First-principles data

HgZn3Se2Te2 in R3m, +2% uniaxial strain along [1-100] | MACE-MPA-0 (machine-learned potential) (remark: without LO-TO splitting) | highest optical phonon frequency at Γ 202 cm^-1